When unstrained Pt3Fe (disordered fcc, Fm-3m) is measured, the saturation moment per atom is 1 μB (disordered by cold working, low temperature). Calculations on Pt3Fe (space group P4/mmm, tetragonal) ((001) biaxial strain, ε = +3.6%) with LDA (VWN) yield a net magnetization of 0.00 μB per atom. Calculations on Zr2Ti2Pt3Si5 (space group C2, monoclinic) with SCAN yield a DOS within ~0.4 eV of EF of 0.571 states/eV per atom. With DFT-LDA, we obtain for Cu2ZnO4 (space group I4_1/amd, tetragonal) a V/N of 10.4 Å³ per atom. Calculations on ordered W0.5Mo0.5SSe (space group Pm, monoclinic) ((001) biaxial strain, ε = +3%) with vdW-DF-cx yield a hole effective mass (harmonic mean over directions) of 0.624 mₑ. Calculations on TaNb3O8 (space group Pmmm) (+1% biaxial strain in the (010) plane) with DFT (PBE) yield a V/N of 12.2 Å³ per atom. With r2SCAN meta-GGA, we obtain for LuScSi2O7 (space group C2, monoclinic) (at 8 gigapascals) a lattice parameter a of 6.595 Å, a unit-cell parameter b of 8.437 Å, a unit cell dimension c of 4.626 Å, a density of 5.107 g/cm^3 and a ⟨dNN⟩ of 1.705 Å. With MACE-MPA-0 (machine-learned potential), we obtain for Al6C3As2 (space group R-3m, rhombohedral) a bulk elastic modulus of 109 GPa. Calculations on Zr2InS3 (space group P-3m1, trigonal) (at the lattice parameters of Zr2InSe3) with TPSS yield a DOS within ~0.2 eV of EF of 0.547 states/eV per atom.